| formula | symmetry | theory | shear modulus μ [GPa] | modulus of elasticity [GPa] |
|---|---|---|---|---|
| intermetallic SrTh3Bi4 | Cmmm | r2SCAN+rVV10 | 33 | 83 |
| HfVO4 | C2/m | r²SCAN | 53 | 142 |
| calcium zinc oxide (Ca4ZnO5) | C2/m | r²SCAN | 65 | 165 |
| sodium erbium tetrafluoride (NaErF4) | I4_1/amd | r²SCAN | 40 | 103 |
| potassium metatitanate (K2TiO3) | Cmcm | r2SCAN+U | 28 | 72 |
| SrTi(BO3)2 | R-3 | r²SCAN | 54 | 141 |
| intermetallic Zr3TaCo8 | R3m | r²SCAN | 78 | 204 |
| intermetallic TaMn3Pd12 | I4/mmm | r²SCAN | 63 | 167 |
| K2AlF5 | P4/mmm | r²SCAN | 18 | 46 |
| barium palladium germanide (Ba2PdGe3) | Fmmm | r²SCAN | 31 | 79 |
| CrTi4N5 | I4/mmm | r²SCAN | 197 | 481 |
| intermetallic Y12Ni6Pb | Im-3 | r²SCAN | 29 | 76 |
| Ni7SbAs2 | P6_3cm | r2SCAN+rVV10 | 29 | 82 |
| NaNiB3O7 | Cmme | r2SCAN+U | 121 | 295 |
| B8O | Cm | r²SCAN | 200 | 458 |
| PbFCl-type neodymium oxide chloride | - | r²SCAN | 40 | 103 |
| RbAu3Cd5 | Cmcm | r²SCAN | 13 | 37 |
| CaC4O4 | I41/amd | r²SCAN | 19 | 52 |
| strontium titanium oxide (SrTi2O5) | Cmcm | r²SCAN | 56 | 148 |
| cesium selenide (Cs2Se5) | P2_12_12_1 | r2SCAN+rVV10 | 7 | 17 |
| Sc4P3S | Cmmm | r2SCAN+rVV10 | 76 | 183 |
| intermetallic SrCaSn | Pnma | r2SCAN+rVV10 | 22 | 54 |
| HfSe5 | Cmcm | r²SCAN | 12 | 31 |
| intermetallic Li3Pd4Cu2 | P-3m1 | r²SCAN | 32 | 87 |